Computed values

Compound; Case; Theory; Remark; Result
reaction Mo(PhEt)2* → Mo(cyclo[C(CHCH3)CHCHCHCHCH])(PhEt)* + H* on Mo(110) precovered with 4.6 CN per nm²; 1.75 nm² cell, PhEt: ethylbenzene; optB88-vdW//rev-vdW-DF2; this method puts whole depositions too far uphill; ΔE_rxn (species adsorbed separately) -0.36 eV
amorphous SiO₂ surface with an OH density of 4.1 nm⁻²; "reaction [C4H7O2]* + HfCl4 → Cl* + [C4H7O2]HfCl3 at a full inhibitor layer of butanoic acid (bound by nPrCOOH + OH* → C4H7O2* + H2O; 3.4 per nm²), in-plane cell area 1.45 nm²"; r2SCAN+rVV10; "not checked against measurements; one patch of a glass that a learned potential made; the slab has a lower form"; adsorbed-product state energy with respect to the isolated reactants -1.26 eV
surface site with coordination number 5 on α-AlF₃(011̄2); ligand transfer F* + GeCl4 → Cl* + GeFCl3, which hands Cl to a top Al atom (originally bonded to 5 F), 1.92 nm² slab cell; HSE06-D3(BJ)//r2SCAN+rVV10; "not checked against measurements; the ligand ends on another atom"; "energy of reaction between the separated reactants and the separated products 0.42 eV; energy of the desorbed gaseous product relative to its adsorbed state 0.70 eV"
the reaction hfac* + CH3CH2OH* → Hhfac* + CH3CH2O* on Ru(0001); Hhfac: hexafluoroacetylacetone (enol), hfac: hexafluoroacetylacetonate; rev-vdW-DF2; not checked against measurements; ΔE_rxn (species adsorbed separately) -0.28 eV